First-principles data

Q: What does r²SCAN give for cubic Co4RhPd in F-43m?
A: The Co 3d projected DOS at the Fermi level (states/eV per Co atom) is 0.90, the Rh 4d projected DOS at the Fermi level (states/eV per Rh atom) is 0.76 and the Pd 4d projected DOS at the Fermi level (states/eV per Pd atom) is 0.48.